{"compound": "wurtzite gallium(III) nitride", "space_group": "No. 186", "system": "complex formed by the F interstitial and the F interstitial", "method": "r2SCAN", "remark": "the host may rearrange around F_i–F_i(+1)", "(+1/-1) CTL above the VBM [eV]": 1.06}
{"compound": "trigonal yttrium oxide sulfide", "system": "S-on-O antisite defect, in the growth that favours it most", "method": "r2SCAN with HSE06 band edges", "charge-state +2 formation energy (E_F at the VB maximum) [eV]": 1.13, "charge-state +1 formation energy (E_F at the VB maximum) [eV]": 1.13, "charge-state 0 formation energy (E_F at the VB maximum) [eV]": 1.72, "charge-state -1 formation energy (E_F at the VB maximum) [eV]": 5.72, "charge-state -2 formation energy (E_F at the VB maximum) [eV]": 9.96}